Nb₂MoTe₄ [Cm]
functional: r2SCAN+rVV10
remark: the magnetic order is undecided
largest atomic moment: 0.12 μB
magnetisation: 0.01 T
size of the spin polarisation at Fermi level: 17 %
lead of parallel spins over the best other order: 1 meV per magnetic atom

BaMnTaO₅ [P1̄]
functional: r2SCAN+U
remark: the magnetic order is undecided
largest atomic moment: 3.40 μB
magnetisation: 0.23 T
lead of parallel spins over the best other order: -5 meV per magnetic atom